Calculated properties

Within r2SCAN, Cl bound to the Ti vacancy in Si2 Ti1 (Fddd) (remark: not checked against measurements) is found to have a log10 of the vacancies per host atom needed to trap half of the Cl (100 °C) of -36.2, a log10 of the vacancies per host atom needed to trap half of the Cl (400 °C) of -20.4 and a log10 of the vacancies per host atom needed to trap half of the Cl (800 °C) of -13.1.
gaseous Si(SiMe3)F3 (name: trifluoro(trimethylsilyl)silane) was studied in binary-encounter-Bethe (BEB) theory on Hartree-Fock orbitals with an ωB97M-V threshold (remark: not checked against measurements), where its total electron-impact ionization cross section at 12 eV equals 0.185 Å², its total electron-impact ionization cross section at 15 eV equals 1.01 Å², its total electron-impact ionization cross section at 20 eV equals 3.90 Å², its total electron-impact ionization cross section at 30 eV equals 9.32 Å², its total electron-impact ionization cross section at 50 eV equals 14.3 Å² and its total electron-impact ionization cross section at 70 eV equals 15.7 Å².
Within binary-encounter-Bethe (BEB) theory on Hartree-Fock orbitals with an ωB97M-V threshold, gaseous Ir(O2CH)3 (name: tris(formato)iridium) (remark: not checked against measurements; Hartree-Fock's electronic state may differ from DFT's) is found to have an electron-impact ionization rate coefficient (Maxwellian electrons, kT = 2 eV) of 2.3e-16 m³/s, an electron-impact ionization rate coefficient (Maxwellian electrons, kT = 3 eV) of 2e-15 m³/s, an electron-impact ionization rate coefficient (Maxwellian electrons, kT = 5 eV) of 1.5e-14 m³/s and an electron-impact ionization rate coefficient (Maxwellian electrons, kT = 10 eV) of 9.4e-14 m³/s.
gaseous InHFCl⁺ (doublet, cation of: chlorofluorohydridoindium) was studied in ωB97X-D3(BJ), where its Hirshfeld spin population on the F atom equals 0.02 and its Hirshfeld spin population on the Cl atom equals 0.97.